DFT results

1. β-Si3N4(0001) with respective NH2 and NH surface densities of 6.0 and 6.0 nm⁻², reaction N-H* + BF3 → N-BF2* + HF (first ligand exchange), lateral cell size 1.50 nm²: r2SCAN+rVV10 (remark: not checked against measurements) energy of adsorption of the unreacted species (exothermic taken as negative) -1.48 eV, ΔE from infinitely separated reactants to infinitely separated products 0.04 eV, energy of the adsorbed products relative to the separated reactants, prior to desorption -0.28 eV, gaseous product desorption energy 0.32 eV
2. SiO2(101) surface in the α-cristobalite phase with a silanol number of 4.9 OH/nm² (single silanols), etch step (*NH)SiF2(CH3) + HCl(g) → *NH2 + SiClF2(CH3)(g) (HCl breaking the last Si-N back bond), 1.63 nm² slab model: HSE06-D3(BJ)//r2SCAN+rVV10 with a ωB97M-V cluster correction (remark: not checked against measurements) adsorption energy of the pre-reaction complex (negative if exothermic) -0.29 eV, relative energy of the separated products (separated reactants = 0) 0.08 eV, ΔE (separated reactants → adsorbed products) -0.43 eV, desorption energy of the gas-phase product 0.51 eV
3. (100) face of silicon in the 2×1 reconstruction, with each dimer passivated by one NH2 and one H and NH2 confined to one side of the row, etch step (*Si)2(*SiH)Si(NH2) + HBr(g) → (*Si)2(*SiH)SiBr + NH3(g) (HBr replacing NH2), 1.18 nm² slab model: HSE06-D3(BJ)//r2SCAN+rVV10 with a ωB97M-V cluster correction (remark: not checked against measurements; a proton is already shared or passed in the adsorbed state) adsorption energy of the pre-reaction complex (negative if exothermic) -1.02 eV
4. monoclinic HfO2(-111) with hydroxyl coverages of 2.3 OH/nm² (terminal) and 2.3 OH/nm² (bridging), reaction O-H* + Ga(NMe2)3 → O-Ga(NMe2)2* + HNMe2 (first ligand exchange), lateral cell area of 1.31 nm²: rev-vdW-DF2//r2SCAN+rVV10 (remark: not checked against measurements; the reference surface relaxed to a lower form; the surface rearranged as it relaxed) precursor-state adsorption energy before reaction (negative = bound) -2.67 eV, reaction energy after desorption of the gaseous product, relative to the separated reactants -2.45 eV, ΔE_rxn from the separated reactants to the adsorbed products, prior to desorption -3.18 eV, product desorption energy 0.73 eV
5. Ge(110), with one H on each top Ge atom, etch step (*Ge)(*GeH)2GeH + I(g) → (*Ge)(*GeH)2Ge• + HI(g) (I• taking H), 1.36 nm² cell: RPBE//r2SCAN+rVV10 (remark: not checked against measurements; without the halogen atom's spin-orbit coupling) adsorption energy of the pre-reaction complex (negative if exothermic) -0.44 eV, relative energy of the separated products (separated reactants = 0) -0.39 eV
6. otherwise H-covered 3C-SiC(001)-2×1, reaction C2H2(g) → C2H2* (addition to dangling bonds; one C atom bonds to the bare site) at a bare Si atom, a neighbouring Si bears H, 1.52 nm² cell: r2SCAN+rVV10 (remark: not checked against measurements) precursor-state adsorption energy before reaction (negative = bound) -0.17 eV, product energy referenced to the separated reactants -1.13 eV